When Y4BiSe3 in Cmmm is calculated with r2SCAN+rVV10, the mean Bader basin volume (Y) is 16.5 Å³, the mean Bader basin volume (Bi) is 40.8 Å³ and the mean Bader basin volume (Se) is 32.4 Å³. We ran r2SCAN+rVV10 on C₁₀H₆Cl₂O₂ in P2₁2₁2₁, no. 19 and found that its calculated band gap is 2.77 eV. We ran r2SCAN on NiCaAs₂ in Cmcm, no. 63 and found that its width of hyperbolic range is 0.00 eV and its mean interband ε2 from 800 to 2500 nm is 29. We ran r2SCAN on Sc2NiP2 in P63/mmc and found that its shear modulus is 62.9 GPa, its Young's modulus is 162 GPa, its Poisson ratio is 0.29, its density is 4.29 g/cm³, its hydrostatic bulk modulus is 123 GPa and its universal anisotropy index is 0.26. We ran r2SCAN on RhCaSr₃ in C2/m, no. 12 and found that its colour CIELAB (L*) is 75, its colour CIELAB (a*) is 5, its colour CIELAB (b*) is -1 and its colour CIELAB (C*) is 6. When Na2LiAlH6 in Fm-3m is calculated with r2SCAN, the volume is 9.7 Å³ per atom. When zinc chromate in Cmcm, no. 63 is calculated with r2SCAN, the field gradient Vzz (Zn) is -0.94 ×10²¹ V/m², the field gradient's asymmetry (Zn) is 0.84, the quadrupole coupling size (Zn) is 2.78 MHz, the highest NQR line (Zn) is 0.754 MHz, the field gradient Vzz (Cr) is 1.17 ×10²¹ V/m² and the field gradient's asymmetry (Cr) is 0.99. When Tl₂SeI₂Br₄ in I4/m, no. 87 is calculated with r2SCAN+rVV10, the electron density of states mass is 1.4 m_e, the effective density of conduction states at 300 K is 4.1e+19 per cm³, the distance to the next conduction band is 0.95 eV, the hole mass is 1.4 m_e, the hole density of states mass is 4.6 m_e and the effective density of valence states at 300 K is 2.5e+20 per cm³. We ran r2SCAN+U on Cu2Mn3V(PO4)6 in P1 and found that its mean Bader charge (Cu) is 1.38 e, its mean Bader charge (Mn) is 2.03 e, its mean Bader charge (V) is 2.33 e, its mean Bader charge (P) is 3.90 e and its mean Bader charge (O) is -1.44 e. We ran HSE06 on Au₂SrO₂ in I4₁/amd, no. 141 and found that its calculated least direct gap is 2.22 eV, its calculated band gap with spin-orbit coupling is 1.71 eV and its calculated least direct gap with spin-orbit coupling is 1.71 eV. We ran r2SCAN on ZnRhNiHf in F4̄3m, no. 216 and found that its mean Bader basin volume (Hf) is 12.5 Å³, its mean Bader basin volume (Ni) is 14.2 Å³, its mean Bader basin volume (Rh) is 18.9 Å³ and its mean Bader basin volume (Zn) is 12.4 Å³. We ran r2SCAN on Ba2Pd5Ag5 in Pmmm (remark: metallic, and in good metals electrons carry most of the heat) and found that its bulk over shear modulus is 2.32, its longitudinal sound speed is 3.93 km/s, its transverse sound speed is 2.06 km/s, its mean sound speed is 2.30 km/s, its Debye temperature is 250 K and its minimum lattice thermal conductivity is 0.59 W/(m K).